DFT results

1. YScO$_{2}$ [#166], neutral Y-on-Sc antisite defect, 28-atom supercell, elemental reference states: PBEsol formation energy 0.15 eV